Simulation summary

| formula | space group | method | result |
|---|---|---|---|
| Zn2HfSnN4 | I-4 | r2SCAN+rVV10 | density 7.51 g/cm³; energy above competing phases 75 meV/atom; cohesive energy 4.70 eV/atom |
| Ru2Li2Si2B | I4/mmm | r2SCAN meta-GGA | density 4.42 g/cm³; energy above competing phases 250 meV/atom; cohesive energy 4.71 eV/atom; states at Fermi level 0.30 per eV per atom |
| Nb3Pd | Pm-3n | r2SCAN meta-GGA | density 9.23 g/cm³; energy above competing phases 25 meV/atom; cohesive energy 6.01 eV/atom; states at Fermi level 1.04 per eV per atom |
| NdNaO2 | I41/amd | r2SCAN+rVV10 | density 5.44 g/cm³ |
| Cu2Ba2Se3 | P4212 | r2SCAN meta-GGA | density 5.01 g/cm³; energy above competing phases 40 meV/atom; states at Fermi level 0.03 per eV per atom |
| FeMg2LiTe4 | I-42m | r2SCAN meta-GGA | density 4.04 g/cm³; energy above competing phases 65 meV/atom; cohesive energy 3.07 eV/atom |
| TaAg2XeF11 | Cm | r2SCAN+rVV10 | density 5.46 g/cm³; energy above competing phases 32 meV/atom; cohesive energy 3.67 eV/atom |
| AuCuGeSe3 | Cc | r2SCAN+rVV10 | density 6.86 g/cm³; energy above competing phases 93 meV/atom; cohesive energy 3.50 eV/atom |